Calculated properties

formula, space group, case, functional, remark, result
W, #223, Al impurity, RPBE on r2SCAN geometries, the same calculation in r2SCAN missed its lab check on differences between solutes, "activation energy for vacancy-mediated diffusion at equilibrium, referenced to the most stable site 6.05 eV"
wurtzite ZnO, #186, "vacant Zn site paired with a H interstitial, charge -1, Cs symmetry, local vibrational mode: the 2nd highest of 5 found about its light atoms, a bend or wag of H across its bond to O", DFT-r2SCAN, further local modes may be missing, mode frequency (harmonic) 877 cm^-1; harmonic LVM frequency ω after D-for-H substitution at the defect 654 cm^-1; harmonic wavenumber after ¹⁶O → ¹⁸O isotopic substitution of one oxygen atom 0.98 Å from the defect's hydrogen 874 cm^-1